DFT results

crystal & space group & theory & photon energy at which the direct absorption coefficient reaches 1 μm⁻¹ [eV] & calculated optical absorption onset relative to E$_{g}$ [eV] & photon energy at which the direct absorption coefficient reaches 10 μm⁻¹ [eV] & direct optical absorption coefficient α at λ = 589 nm [per μm] & ideal solar conversion efficiency of a 0.5 micron thick PV cell without phonon-assisted absorption [%] \\
\hline
Na$_{2}$CaFeCl$_{6}$ & P1 & r²SCAN+U shifted to the HSE06 gap & 5.28 & 1.30 & 5.52 & 0.00 & 0.0 \\
BiWO$_{4}$F & C2/m & r²SCAN shifted to the HSE06 gap & 5.51 & 0.13 & 5.62 & 0.00 & 0.0 \\
CrO3 & Pmc21 & r²SCAN+rVV10 shifted to the HSE06 gap & 3.14 & 0.18 & 3.71 & 0.00 & 2.9 \\
AuInCl$_{4}$ & I$\bar{4}$ & r²SCAN+rVV10 shifted to the HSE06 gap & 3.05 & 0.08 & 4.29 & 0.00 & 3.9 \\
Sr$_{6}$Bi$_{2}$Ga$_{12}$O$_{27}$ & R3 & r²SCAN shifted to the HSE06 gap & 4.81 & 0.36 & 4.88 & 0.00 & 0.0 \\
USn$_{2}$F$_{8}$ & C2/m & r²SCAN+rVV10 shifted to the HSE06 gap & 3.64 & 0.12 & 6.37 & 0.00 & 0.5 \\
C$_{2}$H$_{14}$Mn$_{2}$N$_{2}$O$_{10}$P$_{2}$ & P1 & r²SCAN+U+rVV10 shifted to the HSE06 gap & 6.14 & 0.94 & 7.76 & 0.00 & 0.0 \\
SrNi2V2O8·2H2O & C2/m & r²SCAN+U shifted to the HSE06 gap & 4.37 & 0.11 & 4.55 & 0.00 & 0.0 \\
SrFe$_{2}$O$_{4}$ & P2$_{1}$/m & r²SCAN+U shifted to the HSE06 gap & 3.44 & 0.52 & 3.75 & 0.00 & 2.2 \\
CsBiHgBr$_{6}$ & P312 & r²SCAN shifted to the HSE06 gap + SOC & 3.45 & 0.13 & 3.54 & 0.00 & 1.4 \\
MgFeAlO4 & P4122 & r²SCAN+U shifted to the HSE06 gap & 3.69 & 0.25 & 4.64 & 0.00 & 0.5 \\
Sr$_{2}$LaCu$_{2}$GaO$_{7}$ & Ima2 & r²SCAN shifted to the HSE06 gap & 3.16 & 0.50 & 3.41 & 0.00 & 2.5 \\
BaCu$_{2}$F$_{8}$ & P$\bar{1}$ & r²SCAN shifted to the HSE06 gap & 3.27 & 0.35 & 3.97 & 0.00 & 2.5 \\
KAl$_{3}$(SO$_{4}$)$_{2}$(OH)$_{6}$ & R$\bar{3}$m & r²SCAN shifted to the HSE06 gap & 8.40 & 0.63 & 9.68 & 0.00 & 0.0 \\
RbTlGeO$_{2}$S & P$\bar{1}$ & r²SCAN shifted to the HSE06 gap & 3.27 & 0.13 & 3.95 & 0.00 & 2.4 \\
CaCo$_{2}$(PO$_{4}$)$_{2}$ & P$\bar{1}$ & r²SCAN+U shifted to the HSE06 gap & 5.16 & 0.33 & 6.40 & 0.00 & 0.0 \\
BaCe(CO$_{3}$)$_{2}$F & R$\bar{3}$m & r²SCAN+U shifted to the HSE06 gap & 6.35 & 1.79 & 7.88 & 0.00 & 0.0 \\
antimony tetroxide & Pnna & r²SCAN shifted to the HSE06 gap & 3.45 & 0.15 & 4.26 & 0.00 & 1.6 \\
CaAg$_{2}$F$_{8}$ & I422 & r²SCAN shifted to the HSE06 gap & 3.78 & 0.37 & 4.20 & 0.00 & 0.4 \\
(NH$_{3}$OH)$_{2}$SiF$_{6}$·2H$_{2}$O & C2/c & r²SCAN+rVV10 shifted to the HSE06 gap & 8.86 & 0.30 & 9.67 & 0.00 & 0.0 \\
SrLa5F17 & Cm & r²SCAN shifted to the HSE06 gap & 9.01 & 0.13 & 9.21 & 0.00 & 0.0 \\
RbLiZnS$_{2}$ & I$\bar{4}$m2 & r²SCAN shifted to the HSE06 gap & 3.73 & 0.03 & 4.45 & 0.00 & 0.5 \\
C$_{8}$H$_{7}$CoN$_{3}$OS$_{2}$ & P$\bar{1}$ & r²SCAN+rVV10 shifted to the HSE06 gap & 3.51 & 0.01 & 3.80 & 0.00 & 1.0 \\
LiMnFeF$_{6}$ & P321 & r²SCAN+U shifted to the HSE06 gap & 3.08 & 0.08 & 3.20 & 0.00 & 3.1 \\